Calculations on Rb2Sr2W3O12 (#5) with r2SCAN yield a calculated minimum direct band gap of 5.21 eV.

Calculations on Cs6WO6 (R-3) with HSE06 yield a calculated minimum direct band gap of 3.34 eV.

Calculations on Ga2TeSe2 (#9) with HSE06 yield a calculated minimum direct band gap of 1.33 eV.

Calculations on CeTh2O4S2 (I4/mmm) with HSE06 yield a calculated minimum direct band gap of 1.68 eV.

Calculations on LaBiAl2O6 (#146) with HSE06 yield a calculated minimum direct band gap of 4.82 eV, a calculated energy gap including spin-orbit interaction of 4.09 eV, a theoretical density of 7.60 g/cc and a signed distance to the hull of all other phases (positive above) of 45 meV atom⁻¹.

Calculations on ordered Mg0.5Zn0.5O2H2 (#164) with HSE06+D3 yield a calculated minimum direct band gap of 5.23 eV and a theoretical density of 3.34 g/cc.

With HSE06, we obtain for RbUCl6 (#148) a calculated minimum direct band gap of 3.73 eV.

With HSE06, we obtain for double perovskite Cs2AgAsCl6 (Fm-3m) a calculated minimum direct band gap of 3.28 eV, a theoretical density of 3.78 g/cc and a signed distance to the hull of all other phases (positive above) of 18 meV atom⁻¹.

Calculations on NaInO2 (#166) with HSE06 yield a calculated minimum direct band gap of 3.68 eV, a theoretical density of 5.69 g/cc and a signed distance to the hull of all other phases (positive above) of -155 meV atom⁻¹. Measurements on it find a band gap of 3.9 eV (powder).

Calculations on InSBr (#160) with HSE06 yield a calculated minimum direct band gap of 3.21 eV.

With HSE06, we obtain for Zn2P2Se6 (#148) a calculated minimum direct band gap of 2.39 eV.

Calculations on Ba2AgF7 (C2/m) with r2SCAN+rVV10 yield a calculated minimum direct band gap of 1.16 eV.